Computed values

SnSi4O9 (C2) by r2SCAN => mean electronic relative permittivity 3.308, long-wavelength refractive index (mean over directions) 1.819
ilmenite-type CaSnO₃, biaxially strained by -1% in the (0001) plane by r2SCAN+D3(BJ)-ATM => mean electronic relative permittivity 3.554, long-wavelength refractive index (mean over directions) 1.885, birefringence (extraordinary less ordinary index) -0.071
LiHg₂BSe₄ (I-4), +3% (001) biaxial strain, out-of-plane dimension fixed by PBEsol (remark: doubtful) => mean electronic relative permittivity 10.26, long-wavelength refractive index (mean over directions) 3.203
Ca₃BAsO₃ (P6₃/mmc) by r2SCAN+D4 => mean electronic relative permittivity 4.746, long-wavelength refractive index (mean over directions) 2.179, birefringence (extraordinary less ordinary index) -0.124
GaAl₄As₂Sb₃ (I-4m2) by PBEsol (remark: doubtful) => mean electronic relative permittivity 12.85, long-wavelength refractive index (mean over directions) 3.584
BaCaAg4S4 (C2/m) by SOGGA (remark: doubtful) => mean electronic relative permittivity 8.091, long-wavelength refractive index (mean over directions) 2.844
Ti4Pt4In2BiSb (I-4), +4.5% uniaxial strain along [110] by PBEsol (remark: doubtful) => mean electronic relative permittivity 23.06, long-wavelength refractive index (mean over directions) 4.802
MgZn₅GeO₈ (Immm) by PBEsol => mean electronic relative permittivity 4.456, long-wavelength refractive index (mean over directions) 2.111
2H-BaNiO₃ (P6₃/mmc), biaxially strained by +1.5% in the (10-10) plane by r2SCAN => mean electronic relative permittivity 5.552, long-wavelength refractive index (mean over directions) 2.356
CsZnSb (P-6m2) by PBEsol (remark: doubtful) => mean electronic relative permittivity 14.75, long-wavelength refractive index (mean over directions) 3.840
In₂Ga₄AlP₇ (Imm2), +2% [100] uniaxial strain by PBEsol (remark: doubtful) => mean electronic relative permittivity 10.61, long-wavelength refractive index (mean over directions) 3.258
Pb₂O₃ (P2₁/c), under 8 GPa by PBEsol (remark: doubtful) => mean electronic relative permittivity 7.871, long-wavelength refractive index (mean over directions) 2.805
ScInAu₂O₆ (P2/m) by PBEsol (remark: doubtful) => mean electronic relative permittivity 7.305, long-wavelength refractive index (mean over directions) 2.703
SrO₃ (Aea2) by LDA => mean electronic relative permittivity 3.114, long-wavelength refractive index (mean over directions) 1.765
SrMg₇O₈ (P3m1) by LDA => mean electronic relative permittivity 3.146, long-wavelength refractive index (mean over directions) 1.774, birefringence (extraordinary less ordinary index) 0.004
Li2Ag2TiS4 (I-42m) by PBEsol => mean electronic relative permittivity 5.840, long-wavelength refractive index (mean over directions) 2.417
MgZnHgO₃ (P2/m) by PBEsol (remark: doubtful) => mean electronic relative permittivity 6.410, long-wavelength refractive index (mean over directions) 2.532
CaGaAlSe2S2 (P21), -0.8% biaxial strain in the (010) plane by PBEsol (remark: doubtful) => mean electronic relative permittivity 5.762, long-wavelength refractive index (mean over directions) 2.400
K₂CaSn₂S₄ (C2/m) by PBEsol (remark: doubtful) => mean electronic relative permittivity 5.806, long-wavelength refractive index (mean over directions) 2.410
BaLuF₅ (P4/mmm) by LDA => mean electronic relative permittivity 2.750, long-wavelength refractive index (mean over directions) 1.658, birefringence (extraordinary less ordinary index) -0.028
Pb₃CdTe₄ (C2/m) by PBEsol (remark: doubtful) => mean electronic relative permittivity 27.99, long-wavelength refractive index (mean over directions) 5.290
Ba₂SrPbSe₄ (P2/m), +2.25% (001) biaxial strain, out-of-plane dimension fixed by r2SCAN => mean electronic relative permittivity 5.893, long-wavelength refractive index (mean over directions) 2.428
KTlTeSe₄ (Cm), biaxially strained by +0.8% in the (001) plane by r2SCAN (remark: doubtful) => mean electronic relative permittivity 9.460, long-wavelength refractive index (mean over directions) 3.076
Ba2WO5 (Pnma), +1.2% uniaxial strain along [100] by r2SCAN => mean electronic relative permittivity 4.200, long-wavelength refractive index (mean over directions) 2.050